DFT results

PBEsol gives the silver lead oxide Ag2PbO2 (C2/c, No. 15) (under biaxial strain of -1.2% in the (010) plane) a min. optical phonon freq. at Γ (imag. as negative) of 36.19 cm-1, an ε_∞ (isotropic average) of 8.304 and a long-wavelength index of refraction (isotropic average) of 2.882.
HSE06 gives W2GeSi3 (P4/nmm, No. 129) a DOS within ~0.4 eV of E_F of 0.083 states/eV per atom.
rev-vdW-DF2 gives intermetallic SrPtPb3 (I4mm, No. 107) (under an applied pressure of 5 GPa) a DOS within ~0.2 eV of E_F of 0.321 states/eV per atom.
r2SCAN gives intermetallic MgScPdNi (F-43m, No. 216) a computed band gap of 0.00 eV.
PBEsol predicts that intermetallic MgSrCu2 (P63/mmc, No. 194) has a bulk modulus of 42 GPa.
PET-OMat-S (machine-learned potential) predicts that Ni2CuIn (P4/mmm) (remark: without LO-TO splitting) has a highest Γ-point phonon frequency of 240 cm-1.
PBEsol predicts that intermetallic TiRuCuSn (I-4m2, No. 119) has a DOS within ~0.2 eV of E_F of 0.999 states/eV per atom, an average electron speed at the Fermi level of 1.742 10⁵ m/s, a G_Hill of 31.48 GPa, a modulus of elasticity (Hill average) of 89.15 GPa, a C11 of 216.8 GPa and a C12 of 136.6 GPa.
r2SCAN predicts that Ir2CuAl4 (R-3m) (+2.25% shear strain between [1-100] and [11-20]) has an average nearest-neighbour interatomic distance of 2.497 Å, a shortest Ir nearest-neighbour distance of 2.466 Å and a maximum distance from Ir to its first-shell neighbors of 2.910 Å.
r2SCAN+SOC predicts that La2Se3 (R-3c) has a cell volume per atom of 33.7 Å3/atom.
LAK predicts that the zinc lead bismuth arsenide Zn2Pb2Bi3As (C2, No. 5) has a DOS within ~0.2 eV of E_F of 0.123 states/eV per atom.
LDA gives TaGaSCl4 (C2, No. 5) (remark: doubtful: it includes the strain energy of another functional's geometry) an E_f of -1.19 eV per atom.
HSE06 predicts that A15 V3Si (Pm-3n, No. 223) (under uniaxial strain of +1.6% in the [111] direction, other dimensions fixed) has a min. optical phonon freq. at Γ (imag. as negative) of -285.3 cm-1.
r2SCAN gives Sr4Sb2O (I4mm, No. 107) a C13 of 25.38 GPa, a C33 of 53.90 GPa, a C44 of 27.18 GPa, a Poisson's ratio ν_H in the Hill approximation of 0.223, a polycrystalline P-wave velocity of 4.100 km s⁻¹ and a speed of sound (shear waves, polycrystal) of 2.447 km s⁻¹.
LDA predicts that Ga5PSb4 (R3m, No. 160) has an E_f of -0.16 eV per atom.
rVV10 gives Hf2ZrTe5Se (Cm) a DOS within ~0.4 eV of E_F of 0.287 states/eV per atom.
optB88-vdW predicts that ZrTi3S8 (R-3m) (at 6 GPa) (remark: doubtful) has a min. optical phonon freq. at Γ (imag. as negative) of 64.21 cm-1.